Task: estimate the SCAN+rVV10 result for the (001) face of MgLa2 in No. 63 (11.4 Å film) (remark: doubtful: the cells may differ in a second way, such as a distortion that only some of them made, so their differences needn't come from the stated change).
Answer: density of states within about 0.2 eV of the Fermi level 1.109 states/eV per atom

Task: estimate the rev-vdW-DF2 result for the Sn(Al) defect in MoSi2-type Au2Al (1 in 16) (remark: doubtful: it includes the strain energy of another functional's geometry).
Answer: substitution energy 1.59 eV

Q: What does GGA-PBEsol give for Pt3Pd4Au in No. 12?
A: The density of states within about 0.4 eV of the Fermi level is 1.491 states/eV per atom.

Task: estimate the r2SCAN meta-GGA result for the (11-20) face of Mo2GaC in No. 160 (7.5 Å film).
Answer: mean distance to the nearest neighbour 2.196 Å, distance between the film's outermost nuclei 6.352 Å and shortest distance between two atoms 1.982 Å

Task: estimate the HSE06 hybrid DFT result for the (100) face of SrCuZn3 in No. 63 (6.0 Å film).
Answer: calculated band gap 0.00 eV

Q: What does GGA-PBEsol give for the (110) face of Ti3Fe2Ga in No. 123 (8.2 Å film)?
A: The density of states within about 0.2 eV of the Fermi level is 0.655 states/eV per atom.

Q: What does mBJ give for the V(Sb)[0] defect in B4PAsSb2 in No. 121 (32-atom cell)?
A: The net spin moment of the cell is 1 μB and the largest spin moment on one atom is 0.105 μB.

Task: estimate the r²SCAN+rVV10 result for a neutral W vacancy in WCrB in Pnma (24-atom cell, from the pure elements).
Answer: formation energy 3.40 eV

Task: estimate the MACE-MPA-0 (machine-learned potential) result for Ta5Pt3 in No. 65.
Answer: formation energy -0.48 eV/atom

Task: estimate the r2SCAN meta-GGA result for the Sn(Ga) defect in Y5Ir2Ga in No. 69 (1 in 4).
Answer: density of states within about 0.4 eV of the Fermi level 0.879 states/eV per atom

Q: What does GGA-PBEsol give for the (11-20) face of Ti2TaMo3 in No. 156 (4.5 Å film)?
A: The density of states within about 0.2 eV of the Fermi level is 1.727 states/eV per atom.

Task: estimate the GGA-PBEsol result for the (010) face of Al2MnWO8 in No. 65 (9.7 Å film).
Answer: largest spin moment on one atom 2.513 μB

Task: estimate the PBEsol+D3 result for the V(S)[0] defect (4-fold site) in CsPS3 in No. 71 (40-atom cell, from the pure elements) (remark: doubtful: it includes the strain energy of another functional's geometry).
Answer: formation energy 1.12 eV

Task: estimate the r2SCAN meta-GGA result for MgTi2Ir2Co2Al in No. 115.
Answer: lattice constant a 4.262 Å and lattice constant c 6.032 Å

Q: What does r2SCAN meta-GGA give for the Zn(i)[0] defect in Cd2ZnSSe2 in No. 6 (48-atom cell)?
A: The largest shift of a host atom is 0.311 Å.

Task: estimate the r2SCAN meta-GGA result for Zr2CuSi4 in Cmcm.
Answer: lattice constant a 3.690 Å, lattice constant b 33.03 Å and lattice constant c 3.675 Å

Task: estimate the GGA-PBEsol result for the (110) face of MnPdGa2 in No. 123 (3.9 Å film).
Answer: density of states within about 0.2 eV of the Fermi level 0.651 states/eV per atom, spin polarisation near the Fermi level -37.57 % and largest spin moment on one atom 3.319 μB

Q: What does r2SCAN meta-GGA give for the Ga(Al) defect (site 3 of 4) in TiNi2Al5 in No. 10 (1 in 20)?
A: The lattice constant a is 4.596 Å, the lattice constant b is 5.555 Å, the lattice constant c is 4.642 Å, the mean distance from the doped site to its 12 nearest neighbours is 2.719 Å and the change in volume per atom is 0.048 %.

Task: estimate the r2SCAN meta-GGA result for the (100) face of HfRuNiSi2 in No. 119 (7.6 Å film).
Answer: density of states within about 0.2 eV of the Fermi level 0.623 states/eV per atom

Q: What does r2SCAN meta-GGA give for Mg3La3Au2In in No. 189?
A: The density of states within about 0.2 eV of the Fermi level is 0.757 states/eV per atom.

Q: What does GGA-PBEsol give for the V(Na)[0] defect (site 1 of 4) in Na4FeO3 in No. 9 (32-atom cell)?
A: The calculated widest gap near the Fermi level is 0.358 eV and the calculated gap between filled and empty levels is 0.000 eV.

Task: estimate the HSE06 hybrid DFT result for the Li(Na) defect in ordered K0.5Na0.5RuO3 in No. 15 (16.7% Li) (remark: not the ground state).
Answer: calculated widest gap near the Fermi level 2.299 eV, calculated gap between filled and empty levels 2.299 eV, net spin moment of the cell 12 μB and largest spin moment on one atom 0.488 μB

Task: estimate the HSE06 hybrid DFT result for the (100) face of MgLa2SiO6 in No. 87 (8.0 Å film).
Answer: mean distance to the nearest neighbour 1.909 Å, distance between the film's outermost nuclei 7.503 Å and shortest distance between two atoms 1.687 Å

Q: What does GGA-PBEsol give for the (11-20) face of AuCu5Sn6 in No. 148 (3.6 Å film)?
A: The calculated band gap is 0.00 eV.

Task: estimate the HSE12 result for the (11-20) face of Cs5AuAs2 in No. 166 (6.1 Å film).
Answer: ionization potential 1.40 eV

Task: estimate the HSE06 hybrid DFT result for the O(i)[0] defect in LaNiO6At in No. 149 (27-atom cell, from the pure elements) (remark: doubtful: it includes the strain energy of another functional's geometry).
Answer: formation energy 2.31 eV

Task: estimate the GGA-PBEsol result for the Sr(Eu) defect in EuIrAl4Si2 in No. 123 (1 in 4).
Answer: substitution energy 0.52 eV

Q: What does GGA-PBEsol give for ordered CdSe0.125S0.125Te0.75 in No. 6?
A: The formation energy is -0.41 eV/atom.

Task: estimate the HISS result for the (100) face of Mg2ZnS2Se in No. 36 (6.0 Å film) (remark: doubtful: it includes the strain energy of another functional's geometry).
Answer: surface energy 0.64 J/m2

Q: What does GGA-PBEsol give for the Cu(Li) defect in lithium indium tungstate (LiInW2O8) in No. 15 (1 in 4)?
A: The calculated widest gap near the Fermi level is 0.988 eV and the calculated gap between filled and empty levels is 0.988 eV.

Q: What does DFT-LDA give for the (10-10) face of Mg6PtGa2 in No. 189 (20.1 Å film)?
A: The work function is 4.04 eV.

Q: What does PET-MAD-S 1.6 (machine-learned potential) give for the (101) face of Sr2Ag in No. 140 (10.5 Å film)?
A: The surface energy is 0.45 J/m2.